rhombohedral Zr3TiS8 (space group R-3m), at 3 GPa by HSE06+D3 -> theoretical band gap 0.9 eV
monoclinic Al6AsP5 (space group Cm) by PET-MAD-S 1.6 (machine-learned potential) -> energy of formation -0.7 eV per atom
monoclinic Pr2MnIr2 (space group C2/m) by PBEsol -> energy of formation -0.4 eV per atom
monoclinic titanium tritelluride (space group P2_1/m), +1.5% uniaxial strain along [100] by rev-vdW-DF2 -> density of states within about 0.2 eV of the Fermi level 0.403 states/eV per atom, energy relative to the unstrained cell 1.863 meV/atom, uniaxial stress, positive in tension 1.499 GPa
orthorhombic InAl3SbAs3 (space group Pmm2) by PBEsol -> mean electron mass 0.09 electron masses
monoclinic C18H10Cl2O2Se2 (space group P2_1/c) by r2SCAN+D3(BJ) -> energy of formation -0.1 eV per atom
triclinic C12H16Cl2AuN4O2 (space group P-1), +0.8% biaxial strain in the (001) plane by HSE06+D3(BJ) -> theoretical band gap 0.0 eV
tetragonal AuInS2 (space group P4_2/m) by PET-OMat-S (machine-learned potential) -> shear modulus (Hill average) 3.82 GPa, Young's modulus (Hill average) 9.32 GPa, elastic constant C11 8.33 GPa, elastic constant C12 -1.89 GPa, elastic constant C13 3.00 GPa, elastic constant C33 45.79 GPa
CuNCO (space group Cm), +2.4% uniaxial strain along [010] by LDA -> mean electron mass 1.61 electron masses
tetragonal VRhPd6 (space group P4/mmm) by r2SCAN -> bulk modulus 190 GPa
B2 PdAl (space group Pm-3m), on the lattice of PdGa by HSE06 -> theoretical band gap 0.0 eV
hematite (iron sesquioxide), +3.38% shear strain between [11-20] and [0001] by HSE06 -> largest spin moment on one atom 4.263 μB [experimental value: unstrained Fe2O3 (α, corundum, R-3c): ordered moment 5 μB (for Fe, approximate, neutron diffraction)]
orthorhombic Cd3HgS4 (space group Amm2) by AM05 -> mean electron mass 0.10 electron masses
cubic MoCu3S4 (space group P-43m) by LDA -> density of states within about 0.2 eV of the Fermi level 0.944 states/eV per atom, largest spin moment on one atom 0.000 μB
monoclinic silicon dioxide (space group Cc), +1.5% biaxial strain in the (001) plane, other dimensions held by r2SCAN -> theoretical band gap 6.3 eV [experimental value: unstrained SiO2 (phase not stated): band gap 9.0 eV (indirect)]
trigonal TlPtPO6 (space group P312) by MACE-MPA-0 (machine-learned potential) -> volume 12 Å³ per atom